Compound  Case  Theory  Remark  Result
indium zinc oxide (amorphous, 2 In per 1 Zn)  In atom (neighbours O at 2.08, 2.14, 2.20, 2.28 and 2.30 Å; H at 1.91 Å; nearest metal Zn at 2.99 Å; 1.91 Å from the defect) at interstitial H (charge -1; as H on metal; nearest metals In at 1.9 Å, In at 2.0 Å, Zn at 2.9 Å, In at 3.1 Å and In at 3.1 Å)  r2SCAN meta-GGA  such values missed their lab check, which had only other elements; a learned potential made the glass; usually not the lowest form at this charge  quadrupole coupling C_Q of ¹¹⁵In 221 MHz; field-gradient asymmetry η 0.61
corundum (Al2O3)  Ga–vacancy complex (Ga_Al–Vac_O), net spin moment: 1 μB for charge +1, 0 μB for charge 0  r2SCAN meta-GGA  one charge is never the lowest (negative U); such energies were too low in their lab check  vertical emission energy if radiative (electron capture at charge +1) 2.93 eV; vertical photoionization energy (electron release from charge 0) 6.42 eV; vertical emission energy if radiative (hole capture at charge 0) 0.73 eV; vertical photoionization energy (hole release from charge +1) 4.22 eV